DFT results

Ti₄Nb₂CN₅ [C2/m, no. 12] by PBEsol => formation energy -1.56 eV/atom
Sc₂Pt₃Al intermetallic [R3̄m, no. 166] by MN12-L => DOS near EF (about ±0.4 eV) 0.528 states/eV per atom
HfCoPtIn [R3m], Hg substituting for In, 1 in 8 by PBEsol => energy of substitution 0.63 eV
Ti3Ru [Fm-3m], (110) surface, 6.6 Å film by BEEF-vdW => DOS near EF (about ±0.2 eV) 1.500 states/eV per atom, spin polarization around the Fermi energy 5.42 %, maximum local spin moment 0.919 μ_B